Computed values

r2SCAN+U run on V2HfBa3O9 (C2, No. 5) finished: average spin moment per V atom including induced moments = 1 μ_B